Computed values

- fluorinated β-Ga₂O₃(010), θ(F) = 11.6 nm⁻², reaction Ga* + 3 F* + HI(g) → Ga vacancy + GaF2I(g) + HF(g) at a top Ga atom (originally bonded to 3 F and 2 O), 1.37 nm² surface cell: r2SCAN+rVV10 (remark: this method missed its lab check on which materials etch; the surface is metastable, as it has a lower form) overall reaction energy per atom removed 4.33 eV